HSE06+D3 gives a sheet of WMo2S4Te2 (Cm) (2 layers) a computed band-gap energy of 1.8 eV.